First-principles data

Mo1 O6 Zr2 (space group P-1); r²SCAN+U; B0 229 GPa